Computed values

In the lab, unstrained PbCsBr2Cl (phase not stated) shows a band gap of 2.57 eV (polycrystal). We ran PBEsol0 on PbCsBr2Cl [P4/mmm] (ε_biax = -0.8% in the (100) plane) and found that its calculated energy gap is 3.10 eV. When the tantalum niobium nitride TaNb4N5 [Cm] (-3% [001] uniaxial strain) is calculated with DFT-r2SCAN, the maximum distance from N to its first-shell neighbors is 2.252 angstrom and the strain averaged over the two transverse directions is 0.694 %. When the cadmium magnesium telluride CdMgTe2 [P3m1] (ε_biax = -0.8% in the (0001) plane) is calculated with GLLB-SC, the calculated Eg^dir is 2.422 eV. We ran DFT-PBEsol on the copper tin phosphide CuSnP2 [I-42d] and found that its density of states within about 0.2 eV of the Fermi energy is 0.519 states/eV per atom. We ran MACE-MPA-0 (machine-learned potential) on the magnesium cadmium oxide MgCdO2 [P3m1] and found that its VRH shear modulus G is 30.25 GPa, its E_Hill is 81.80 GPa, its C11 is 128.9 GPa, its C12 is 65.85 GPa, its C13 is 68.50 GPa and its C33 is 175.9 GPa. We ran DFT-PBE on the tantalum tungsten carbide TaWC2 [P4/mmm] (ε_biax = +2.4% in the (001) plane) and found that its calculated energy gap is 0.00 eV. We ran PET-OMAD-S (machine-learned potential) on the tantalum niobium phosphide TaNb3P4 [C2] and found that its bulk modulus K is 183 GPa. We ran DFT (LDA) on Pb5SSeTe3 [I4mm] and found that its heat of formation is -0.41 eV atom⁻¹. When the scandium indium aluminum nitride ScInAlN3 [P3m1] is calculated with GW (G0W0@PBE), the calculated energy gap is 2.81 eV. Experimentally, ZnTe (cubic, F-43m) has a band gap of 2.25 eV (300 K). When the zinc telluride ZnTe [P6422] is calculated with GLLB-SC, the calculated Eg^dir is 0.915 eV. We ran DFT-PBEsol on the titanium ruthenium iron oxide Ti2RuFeO6 [R3] (-1.5% [11-20] uniaxial strain) and found that its mean atomic volume is 9.5 Å3/atom. We ran optB88-vdW on CoCu2Ni intermetallic [Cm] (with the lattice vectors of CoPt2Ni) and found that its calculated energy gap is 0.00 eV. We ran DFT-PBEsol on the potassium molybdenum fluoride K3MoF6 [Fm-3m] (at a pressure of 5 GPa) and found that its magnetization M is 0.30 μB per atom. We ran revPBE on a sheet of hafnium selenide HfSe2 (both in-plane lattice constants changed by +1%) and found that its calculated Eg^dir is 1.243 eV. We ran PET-OMat-S (machine-learned potential) on the palladium cobalt nickel oxide Pd2CoNiO4 [P2/m] (-4.5% [001] uniaxial strain, lateral dimensions fixed) and found that its elastic strain energy is 36.49 meV/atom and its applied uniaxial stress (σ > 0 for tension) is -24.67 GPa. We ran CHGNet 0.3.0 (machine-learned potential) on Mg2CdHg3O6 [R3] (-1% biaxial strain in the (0001) plane) and found that its mean atomic volume is 15.9 Å3/atom.